Calculated properties

Compound  Symmetry  Case  Functional  Specific surface energy [J m⁻²]
Ir5 Mg1 W4(110)  P4/mmm  5.9 Å slab  PET-OMAD-S (machine-learned potential)  3.2
Cd2 Mg1 Te3(110)  Cmc21  4.5 Å slab  DFT-PBEsol  0.3
Al1 Ba1 Ga1 Te4(100)  P4/nbm  12.6 Å slab  hybrid DFT (HSE06)  0.2
Ga1 Rh2 Si1 Y1(100)  P4/nmm  8.1 Å slab  PET-OMat-S (machine-learned potential)  1.4